DFT results

r²SCAN run on MnAu4 [I4/m] finished: net magnetic moment μ = 0.9 μB per atom; vs measured: saturation moment per atom = 0.83 μB (Ni4Mo type, extrapolated to 0 K)